First-principles data

With PET-MAD-S 1.6 (machine-learned potential), we obtain for Ag₂Cu₃ (space group I4/mmm) (remark: without LO-TO splitting) a top zone-centre optical mode of 215 cm-1.
With DFT (PBEsol), we obtain for kotulskite (PdTe) (+1.5% [1-100]/[0001] shear strain) (remark: without LO-TO splitting) a top zone-centre optical mode of 185 cm-1.
Calculations on Zr₂FeSi₂ (space group C2/m) with PET-OMat-S (machine-learned potential) (remark: without LO-TO splitting) yield a top zone-centre optical mode of 436 cm-1.
With PET-OMat-S (machine-learned potential), we obtain for MgCo₄Ga₃ (space group R-3m) (remark: without LO-TO splitting) a top zone-centre optical mode of 347 cm-1.
With PET-OMat-S (machine-learned potential), we obtain for Hg₃STe₂ (space group Imm2) (remark: without LO-TO splitting) a top zone-centre optical mode of 222 cm-1.
Calculations on CuIn2BiSe2 (space group I-4m2) with MACE-MPA-0 (machine-learned potential) (remark: without LO-TO splitting) yield a top zone-centre optical mode of 181 cm-1.
Calculations on MnFe₂In₃ (space group P4/mmm) with DFT (PBEsol) (remark: not the ground state; without LO-TO splitting) yield a top zone-centre optical mode of 224 cm-1.
Calculations on Sc₂ZnAl (space group P4/mmm) with MACE-MPA-0 (machine-learned potential) (remark: without LO-TO splitting) yield a top zone-centre optical mode of 264 cm-1.
Calculations on NbBi₆O₁₂ (space group R-3) with SevenNet-l3i5 (machine-learned potential) (remark: without LO-TO splitting) yield a top zone-centre optical mode of 720 cm-1.
Calculations on Hf₅W₂ (space group R-3m) with PET-MAD-S 1.6 (machine-learned potential) (remark: without LO-TO splitting) yield a top zone-centre optical mode of 156 cm-1.
Calculations on Cu₂SnSiP₄ (space group I-4) with PET-OMat-S (machine-learned potential) (remark: without LO-TO splitting) yield a top zone-centre optical mode of 432 cm-1.
With PET-MAD-S 1.6 (machine-learned potential), we obtain for Ba₃GaAlSn₂ (space group Imm2) (remark: without LO-TO splitting) a top zone-centre optical mode of 308 cm-1.
With DFT (PBEsol), we obtain for HfSi₅N₈ (space group F-43m) (remark: without LO-TO splitting) a top zone-centre optical mode of 1063 cm-1.
Calculations on CaPtPdGe₂ (space group I-4m2) with PET-OMat-S (machine-learned potential) (remark: without LO-TO splitting) yield a top zone-centre optical mode of 225 cm-1.
With EAM (force field), we obtain for Ta₃Co₂Cu₃ (space group P-62m) (remark: without LO-TO splitting) a top zone-centre optical mode of 277 cm-1.
Calculations on ZnSc₂SnN₄ (space group Pm) with PET-OMAD-S (machine-learned potential) (remark: without LO-TO splitting) yield a top zone-centre optical mode of 657 cm-1.